DFT results

At the HSE06 level, a substitutional nickel impurity at the copper site (NiCu) in zirconium copper germanide (ZrCuGe) in P4/nmm (1 in 8) shows an energy of substitution of -0.40 eV.
At the PBEsol level, the Ti-Pt-Ni-Zn compound TiPtNiZn in I-4m2 shows a single-crystal elastic constant C33 of 290.6 GPa, a single-crystal elastic constant C44 of 95.91 GPa and a νH of 0.349.
According to HSE06, a neutral tin-on-silver antisite (SnAg) in silver tin antimonide (AgSn4Sb5) in I4/mmm (50-atom cell, from the pure elements) (remark: doubtful: it includes the strain energy of another functional's geometry) has a ΔEf of -0.78 eV.
As measured, undoped Pb3O4 (red lead, P42/mbc) has a band gap of 2.14 eV. At the r²SCANh level, Cd substituting for Pb (site 2 of 2) in Pb3O4 in Pbam (1 in 12) shows a computed largest energy gap near the Fermi level of 2.079 eV and a computed energy separation between the highest filled and lowest empty states of 2.079 eV.
Experimentally, RbAuO2 (KCuO2 type, Cmcm) has a density of 6.2 g/cm³ (X-ray diffraction). According to HSE06, RbAuO2 in P21/m has a unit-cell edge length b of 6.008 Å, a unit-cell parameter c of 6.604 Å, a mass per unit volume of 5.892 g/cc, a mean distance to the closest neighbouring atom of 2.204 Å and a mean Au–neighbor distance (4 nearest neighbors) of 1.998 Å.
According to HSE06, a neutral zinc vacancy defect (VZn) in a sheet of YZnPS (32-atom cell) (remark: doubtful) has a work function φ of 7.06 eV.
At the RS-DDH level, a substitutional mercury impurity at the cadmium site (HgCd) (site 3 of 4) in magnesium cadmium zinc sulfide (MgCd4Zn3S8) in Pm (1 in 8) shows a computed largest energy gap near the Fermi level of 2.533 eV and a computed energy separation between the highest filled and lowest empty states of 2.533 eV.
According to r²SCAN, a substitutional titanium impurity at the zirconium site (TiZr) in Mg-Zr compound Mg3Zr2 in R-3m (1 in 14) has a DOS near EF (about ±0.4 eV) of 0.710 states/eV per atom.
According to r²SCAN, Sr4Pd6Zn2Al7Ga in I-42m has a cell volume per atom of 20.2 A^3/atom.
At the PBEsol level, a (010)-oriented surface of strontium zinc oxide (SrZnO2) in Pnma (8.3 Å film) shows an ionisation energy of 4.24 eV.
At the r²SCAN level, PdAg4Sn in C2/m shows a cell volume per atom of 17.7 A^3/atom.
At the SOGGA level, a neutral platinum vacancy defect (VPt) (8-fold site) in Y-Pt-Ga compound YPt3Ga4 in P4/mmm (32-atom cell) shows a DOS near EF (about ±0.4 eV) of 0.454 states/eV per atom.
At the PBEsol level, magnesium cobalt fluoride (MgCoF4) in Cmmm (under +1% of biaxial strain in the (001) plane ({001} on the underlying tetragonal axes)) shows a largest on-site spin moment of 2.552 Bohr magnetons.
According to PBEsol, a substitutional iron impurity at the niobium site (FeNb) (site 2 of 2) in HfNb2Si2C5 in Cm (1 in 6) has a DOS near EF (about ±0.4 eV) of 0.343 states/eV per atom, a spin polarization near EF of -14.40 %, a M_tot per cell of 3.351 Bohr magnetons and a largest on-site spin moment of 2.452 Bohr magnetons.
According to vdW-DF-cx, a (10-10)-oriented surface of Ti-Ir-Ni-Ga compound Ti3Ir2NiGa3 in P-62m (12.3 Å film) has a work function φ of 4.06 eV.
At the SevenNet-l3i5 (machine-learned potential) level, a neutral H interstitial in GaAl5P3As3 in Pm (24-atom cell, from the pure elements) shows a ΔEf of 0.62 eV.
According to vdW-DF3-opt1, a (110)-oriented surface of thallium indium fluoride (TlInF3) in C2/m (12.5 Å film) has an ionisation energy of 6.03 eV.
According to SevenNet-0 (machine-learned potential), FePt6 in Immm (remark: doubtful: it relaxed to a cell whose proportions differ from the given one's by over 8%) has a bulk modulus B0 of 222 GPa.
According to r²SCAN+D3(BJ), a sheet of Al2Te5 in C2/m (2 layers) has an electron affinity (EA) of 3.65 eV.
According to BEEF-vdW, a substitutional antimony impurity at the arsenic site (SbAs) (site 3 of 3) in Ga8P5As3 in P1 (1 in 6) (remark: doubtful: it includes the strain energy of another functional's geometry) has an energy of substitution of 0.70 eV.
According to r²SCAN, AgAsS in Pnma has a ΔHf of -0.14 eV/atom.
According to HSE06+D3, In2GaTeSe2 in Cm has a computed lowest direct bandgap of 1.238 eV.
According to DD-RSH-CAM, a neutral native phosphorus interstitial (P_i) in In2Al3P4Sb in Cm (30-atom cell) has a computed energy separation between the highest filled and lowest empty states of 0.811 eV, a M_tot per cell of 1 Bohr magnetons and a largest on-site spin moment of 0.238 Bohr magnetons.
Experiment gives KSO4 (P-1) a formation enthalpy of -1918 kJ/mol for K2S2O8 (triclinic). At the HSE06 level, KSO4 in P-1 (remark: doubtful: it relaxed to a cell whose proportions differ from the given one's by over 8%) shows a ΔHf of -1.58 eV/atom.